First-principles data

Compound, Symmetry, System, Theory, Remark, Result, experimental value
trigonal HfSn2S5Se, P3m1, "Sb(S) center (site 1 of 5), dopant: Sb, 5%", optB86b-vdW, "doubtful: the moment doesn't fit the electron count, so bands are partly filled on this k-mesh", computed gap between the highest occupied and lowest unoccupied levels 0.000 eV, -
FeSi-type rhodium monogermanide, -, "(001)-oriented surface, thickness t = 4.8 Å", PBE, doubtful: it includes the strain energy of another functional's geometry, surface energy σ 1.0 J/m², -
hexagonal ordered W0.5Mo0.5N, P63/mmc, "neutral Mo(W) center, 32-atom supercell", optB86b-vdW, -, DOS within ~0.4 eV of EF 0.426 states/eV per atom, -
rhombohedral Be3ZnSTe3, R3m, -, r²SCAN+rVV10, -, enthalpy of formation -0.6 eV/atom, -
CaF2-type nickel disilicide, -, "(111)-oriented surface, thickness t = 6.2 Å", rev-vdW-DF2, -, computed band-gap energy 0.0 eV, -
rhombohedral GaBAsSb, R3m, "(11-20)-oriented surface, thickness t = 5.8 Å", PBEsol, -, mean nearest-neighbour distance 2.195 angstrom; film thickness measured between the outermost atomic centers 4.472 angstrom; shortest nearest-neighbor distance 2.014 angstrom, -
orthorhombic ordered Hf0.8Zr0.2N, Immm, "(010)-oriented surface, thickness t = 6.8 Å", optB88-vdW, -, workfunction 2.6 eV, -
wurtzite gallium monoarsenide, -, -, HSE06@PBE, -, computed lowest direct band-gap energy E_dir 1.300 eV, "GaAs (cubic, F-43m): band gap 1.4 eV (298 K)"
orthorhombic sodium manganese hydride (NaMnH4), Cmmm, "(010)-oriented surface, thickness t = 6.8 Å", PET-OMat-S (machine-learned potential), -, surface energy σ 0.1 J/m², -
orthorhombic copper tin oxide (CuSn3O4), Pmm2, -, PBE+D3+U, -, DOS within ~0.2 eV of EF 0.240 states/eV per atom, -
hexagonal niobium rhenium boride (NbReB4), P-6m2, "neutral v(B) center (site 1 of 6), supercell size: 48 atoms, reference: pure elements", LDA, -, E_form 2.3 eV, -
trigonal Mg6O4SeS, P-3m1, -, LDA, -, DOS within ~0.4 eV of EF 0.052 states/eV per atom, -